Calculated properties

The reaction O-H* + ZrCl4 → O-ZrCl3* + HCl at a full inhibitor layer of butanethiol (bound by BuSH + OH* → C4H9S* + H2O; 3.3 per nm²), less one molecule per cell, on amorphous HfO2 with 6.7 OH per nm² (1.19 nm² cell, gas at 10 Pa) was studied in transition-state theory on ωB97M-V//r2SCAN+rVV10 (remark: not checked against measurements; an unconfirmed saddle; one patch of a glass that a learned potential made; the separated products may be too high; with estimated vibrations), where its log10(net TOF / s⁻¹) at 150 °C, without competing reactions equals 0.4, its log10(net TOF / s⁻¹) at 250 °C, without competing reactions equals 2.8 and its log10(net TOF / s⁻¹) at 350 °C, without competing reactions equals 3.8.

Within rev-vdW-DF2//r2SCAN+rVV10, the reaction C2F3O2* → C2F3O* + O* at a full inhibitor layer of CF3COOH (bound by CF3COOH → C2O2F3* + ½ H2; 5.6 per nm²) on clean TiN (100) facet (1.78 nm² surface unit cell) (remark: r2SCAN+rVV10 missed its lab check on layers' densities and losses; the products may lie far above their lowest places) is found to have a reaction energy to the adsorbed products of 2.50 eV.

Within rev-vdW-DF2//r2SCAN+rVV10, WOCl4 adsorbed on a full inhibitor layer of butanethiol (bound by BuSH → C4H9S* + ½ H2; 6.1 per nm²), less one molecule per cell, on clean W(110) (1.48 nm² surface unit cell) (remark: not checked against measurements; it binds more strongly between the inhibitors; the adsorbed precursor is ionized, so this holds only at about one per cell; the reference layer relaxed to a lower form) is found to have a molecular E_ads, negative for exothermic adsorption of -1.46 eV.

HfCl4 adsorbed on a full inhibitor layer of phenylphosphonic acid (bound by PhPO3H2 + OH* → PC6H6O3* + H2O; 3.4 per nm²), less one molecule per cell, on a-SiO2 with a surface OH coverage of 4.1 per nm² (1.45 nm² surface unit cell) was studied in rev-vdW-DF2//r2SCAN+rVV10 (remark: not checked against measurements; one patch of a glass that a learned potential made; the slab has a lower form), where its molecular E_ads, negative for exothermic adsorption equals -1.65 eV.